Computed values

Compound & Case & Method & Remark & Result \\
\hline
wurtzite-structure (B4) CoO(0001) with 5.7 bridging OH per nm², standing in for the native oxide of cobalt & H2 adsorbed on a full inhibitor layer of 3-hexyne (bound by hexyne + H* → C6H11*; 2.8 per nm²), 1.40 nm² supercell, gas pressure 10 Pa & transition-state theory on r²SCAN+rVV10 & this method missed its lab check on layers' densities and losses & log10 of the equilibrium fractional coverage of the molecular (non-dissociated) precursor state at 250 °C, ignoring its reactions -6.4 \\
amorphous HfO₂ with 6.7 OH per 100 Å² of surface & reaction [C3H3N2]H* + Hf(NMe2)4 → [C3H3N2]Hf(NMe2)3* + HNMe2 (Hf(NMe2)4 = tetrakis(dimethylamido)hafnium) at a full inhibitor layer of imidazole (bound by imidazole + OH* → C3H3N2* + H2O; 3.3 per nm²), less one molecule per cell,, 1.19 nm² supercell, gas pressure 10 Pa & transition-state theory on rev-vdW-DF2//r²SCAN+rVV10 & not checked against measurements; an unconfirmed saddle; one patch of a glass that a learned potential made; other bonds change too; with estimated vibrations & log10 of the forward rate constant from the adsorbed state (s⁻¹) at 250 °C 11.8; log10(k_rev/s⁻¹) at 250 °C 9.3; log10 of the reactive sticking probability at 250 °C 0.0 \\
amorphous MoO3 with 4.1 OH per nm² (a model of molybdenum's native oxide) & bis(ethylcyclopentadienyl)ruthenium adsorbed on a full inhibitor layer of acetic acid (bound by AcOH + OH* → C2H3O2* + H2O; 4.1 per nm²), 1.46 nm² cell & transition-state theory on r²SCAN+rVV10 & not checked against measurements; a structure isn't fully relaxed; its electronic state is in doubt; one patch of a glass that a learned potential made; the reference layer relaxed to a lower form; with estimated vibrations & Arrhenius activation energy for molecular desorption (250 °C) 0.58 eV; log10 of the attempt frequency for molecular desorption in s⁻¹ at 250 °C 18.2; common logarithm of k_des in s⁻¹ for the molecularly adsorbed species leaving intact at 150 °C 11.3; common logarithm of k_des in s⁻¹ for the molecularly adsorbed species leaving intact at 250 °C 12.6 \\
bare NiSi(010), in the setting Pnma, whose b is the shortest axis & MoCl5 adsorbed on a full inhibitor layer of butanethiol (bound by BuSH → C4H9S* + H*; 4.4 per nm²), less one molecule per cell,, 1.13 nm² cell & rev-vdW-DF2//r²SCAN+rVV10 & not checked against measurements; includes a rearrangement of the surface; the reference layer relaxed to a lower form; the slab has a lower form & energy of molecular adsorption, with negative values meaning bound -1.57 eV \\
bare W(110) slab & reaction MoO2Cl2 → MoOCl2* + O* at a full inhibitor layer of butanethiol (bound by BuSH → C4H9S* + ½ H2; 6.1 per nm²), surface cell area 1.48 nm² & rev-vdW-DF2//r²SCAN+rVV10 & not checked against measurements; the inhibitors move aside, over an unknown barrier & reaction energy from the separated reactants to the adsorbed products -2.66 eV \\
amorphous SiO₂ with 4.1 OH per 100 Å² of surface & reaction O-H* + SiH2I2 → O-SiHI2* + H2 at a full inhibitor layer of (dimethylamino)trimethylsilane (bound by SiMe3(NMe2) + H* → SiC3H9* + C2H7N; 2.8 per nm²), 1.45 nm² supercell, gas pressure 10 Pa & transition-state theory on optB88-vdW//r²SCAN+rVV10 & not checked against measurements; one patch of a glass that a learned potential made; the slab has a lower form; with estimated vibrations & log10 of the forward rate constant from the adsorbed state (s⁻¹) at 400 °C -4.7 \\
bare Cu(111) slab & reaction HfCl4 → HfCl3* + Cl* at a full inhibitor layer of diethyl disulfide (bound by Et2S2 → 2 C2H5S*; 2.7 per nm²), less one molecule per cell,, 1.48 nm² supercell, gas pressure 10 Pa & transition-state theory on optB88-vdW//r²SCAN+rVV10 & not checked against measurements; the inhibitors move aside, over an unknown barrier; the reference layer relaxed to a lower form; with estimated vibrations & Arrhenius Ea of the reaction from the adsorbed state at 250 °C 0.62 eV; log10 of the forward rate constant from the adsorbed state (s⁻¹) at 250 °C 7.1; log10(k_rev/s⁻¹) at 250 °C 8.5; log10 of the site-normalised forward rate (s⁻¹) at 250 °C, reverse step neglected 4.1 \\
amorphous Ta2O5 with 4.7 OH per nm², carrying the product of Ru(PhEt)(Et-chd) → RuC8H12* + C8H10* (and then C8H10 leaves to the gas) & reaction Ru(Et-chd)* + H2 → Ru(H2)* + Et-chd (with the co-reactant's H-H bond parted), surface cell area 1.27 nm² & HSE06-D3(BJ)//r²SCAN+rVV10 & not checked against measurements; one patch of a glass that a learned potential made; the precursor's own reaction is doubtful; the slab has a lower form & ΔE_rxn (separated reactants → separated products) 0.98 eV \\
bare cubic TaN(100), distorted & reaction Ru(EtCp)(dmpd) → C14H19Ru* + H* (by C-H scission, on the surface's metal atoms; Ru(EtCp)(dmpd) = (2,4-dimethylpentadienyl)(ethylcyclopentadienyl)ruthenium), 1.54 nm² cell, gas at 10 Pa & transition-state theory on r²SCAN+rVV10 & this method missed its lab check on sticking probabilities; a higher saddle may lie on the way; a structure isn't fully relaxed; assumes that the H is carried off; crowded by its periodic images; its electronic state is in doubt; other bonds change too; the adsorbed molecule has a nearly broken bond; the ideal slab's distortion is peculiar to this cell & log10(r_net / s⁻¹) per site at 150 °C, competing reactions neglected -3.9; log10(r_net / s⁻¹) per site at 250 °C, competing reactions neglected -0.3; log10(r_net / s⁻¹) per site at 350 °C, competing reactions neglected 2.0; log10(r_net / s⁻¹) per site at 450 °C, competing reactions neglected 3.6 \\
bare Ru(0001) slab & HfCl4 adsorbed on a full inhibitor layer of (dimethylamino)dimethyl(octyl)silane (bound by SiMe2(nOct)(NMe2) → SiC12H28N* + ½ H2; 1.9 per nm²), less one molecule per cell,, surface cell area 1.57 nm² & transition-state theory on optB88-vdW//r²SCAN+rVV10 & not checked against measurements; it binds more strongly between the inhibitors; the reference layer relaxed to a lower form; with estimated vibrations & Arrhenius activation energy for molecular desorption (250 °C) 0.49 eV; common logarithm of k_des in s⁻¹ for the molecularly adsorbed species leaving intact at 150 °C 10.6; common logarithm of k_des in s⁻¹ for the molecularly adsorbed species leaving intact at 250 °C 11.7; common logarithm of k_des in s⁻¹ for the molecularly adsorbed species leaving intact at 350 °C 12.5 \\
amorphous InGaZnO₄ with 6.9 OH per 100 Å² of surface & (cyclopentadienyl)tris(dimethylamido)hafnium adsorbed, 1.16 nm² supercell, gas pressure 10 Pa & transition-state theory on rev-vdW-DF2//r²SCAN+rVV10 & not checked against measurements; one patch of a glass that a learned potential made; the slab has a lower form & log10 of the equilibrium fractional coverage of the molecular (non-dissociated) precursor state at 250 °C, ignoring its reactions -0.1 \\
bare TiN(100) & bis(ethylcyclopentadienyl)ruthenium adsorbed on a full inhibitor layer of 1,2-ethanedithiol (bound by ethanedithiol → C2H5S2* + ½ H2; 3.4 per nm²), 1.78 nm² cell, gas at 10 Pa & transition-state theory on rev-vdW-DF2//r²SCAN+rVV10 & not checked against measurements; the reference layer relaxed to a lower form; with estimated vibrations & log10 of the equilibrium fractional coverage of the molecular (non-dissociated) precursor state at 250 °C, ignoring its reactions -7.6 \\